Calculated properties

According to DFT (PBEsol), Ta2CN (P-6m2) has a density of states within about 0.2 eV of the Fermi level of 0.522 states/eV per atom and a mean Fermi velocity of 3.898 10⁵ m/s.
At the DFT (PBEsol) level, Mg$_3$CdZn$_2$O$_6$ (Cm) (-1.2% isotropic strain within the (001) plane) shows an energy relative to the unstrained cell of 2.172 meV/atom and a mean in-plane stress, positive in tension of -2.115 GPa.
According to WC, W$_2$Mo$_2$S$_7$Se (Pm) (uniaxial strain ε = -1% along [010]) has a mean electron effective mass of 0.63 m_e.
According to MACE-MPA-0 (machine-learned potential), Ag3Cu3Sn2 (P-6m2) (-1.2% uniaxial strain along [1-100]) has an energy relative to the unstrained cell of 0.397 meV/atom and a uniaxial stress, positive in tension of -0.633 GPa.
At the GFN1-xTB (tight binding) level, BAs (P6$_3$/mmc) (+3% isotropic strain within the (0001) plane) shows a lowest optical phonon at the zone centre (negative if imaginary) of -164.7 cm⁻¹.
According to rev-vdW-DF2, GaPbTe (R$\bar{3}$m) (-0.5% isotropic strain within the (0001) plane) has a strain normal to the (0001) plane of 0.262 %.
At the PET-OMat-S+D3(BJ) (machine-learned potential) level, W2Se3Te (P-6m2) (P3m1 order with 15% unlike pairs) shows a volume of 21.0 Å³/atom.
According to DFT (PBEsol), NaFeHf$_2$O$_6$ (I$\bar{4}$2m) (remark: not the ground state) has a net magnetic moment of 0.50 μB/atom.